First-principles data

1. K2NpTaO6 (Fm-3m): r2SCAN energy separation to the next valence band of the same spin 0.69 eV
2. Sr2Ni(SeO3)3 (#2): r2SCAN+U energy separation to the next valence band of the same spin 0.11 eV
3. MnInCrS4 (#74): r2SCAN energy separation to the next valence band of the same spin 0.01 eV
4. Na2MnGeO4 (#7): r2SCAN+U energy separation to the next valence band of the same spin 0.00 eV
5. Rb3Sr2UO6 (C2/m): r2SCAN+U energy separation to the next valence band of the same spin 1.46 eV, depth of the opposite-spin valence-band top below the VBM 1.40 eV
6. Na2BaMn(PO4)2 (#164): r2SCAN+U energy separation to the next valence band of the same spin 0.04 eV
7. La3GdCu2O8 (#99): r2SCAN energy separation to the next valence band of the same spin 0.08 eV
8. AgGeF6 (#12): r2SCAN+rVV10 energy separation to the next valence band of the same spin 0.45 eV